[PET-OMAD-S (machine-learned potential)] VZr₅N₆ [#164] (remark: not the ground state): compression modulus = 249 GPa
[PET-MAD-S 1.6 (machine-learned potential)] CuAuCa₂ [#38]: enthalpy of formation = -0.49 eV per atom
[hybrid DFT (HSE06)] Ga₃AlPBi₃ [#25] (remark: doubtful: it includes the strain energy of another functional's geometry): enthalpy of formation = -0.12 eV per atom
[DFT (r2SCAN)] Ag₈Re [#139]: net spin moment = 0.34 μB per atom